Calculated properties

Zr₂AgAl₂ [P4/mbm, No. 127] by DFT (r2SCAN) → calculated density 5.988 g/cm^3, mean nearest-neighbour (NN) spacing 2.691 angstrom, lattice constant a 6.656 angstrom, unit-cell edge length c 4.310 angstrom, avg. NN distance at the Ag site (4 neighbors) 2.582 angstrom
Co₃Al [Fm-3m, No. 225] by DFT (r2SCAN) → calculated density 7.479 g/cm^3, mean nearest-neighbour (NN) spacing 2.449 angstrom, lattice constant a 5.656 angstrom, avg. NN distance at the Co site (8 neighbors) 2.449 angstrom
NaGaGeSe₂S₂ [C2, No. 5] by DFT (r2SCAN) → calculated density 3.545 g/cm^3, mean nearest-neighbour (NN) spacing 2.347 angstrom, lattice constant a 8.765 angstrom, b 9.090 angstrom, unit-cell edge length c 6.109 angstrom, lattice angle β of the conventional cell 131.8 degrees
Y5Si [C2/m] by DFT (PBEsol) → calculated density 4.510 g/cm^3, mean nearest-neighbour (NN) spacing 3.159 angstrom, lattice constant a 6.384 angstrom, b 3.544 angstrom, unit-cell edge length c 15.54 angstrom, lattice angle β of the conventional cell 98.24 degrees